* amorphous In-Ga-Zn oxide (In:Ga:Zn = 1:4:1), O atom (bonded to 3 Ga; 2.80 Å from the defect) at an O vacancy (charge 0; the missing O was bonded to 1 In and 2 Ga; nearest metals Ga at 1.3 Å, In at 1.9 Å, Ga at 2.0 Å, Zn at 3.3 Å and Ga at 3.4 Å): LAK on r2SCAN geometries (remark: such values missed their lab check; a learned potential made the glass) C_Q(¹⁷O) 4.65 MHz
* non-crystalline Ga-Zn oxide of metal composition Ga:Zn = 5:1, O atom (bonded to 2 Ga and 1 Zn at 1.81 to 2.09 Å), pristine, quenched model 8: HSE06 on r2SCAN geometries (remark: such values missed their lab check; a learned potential made the glass) C_Q(¹⁷O) 5.42 MHz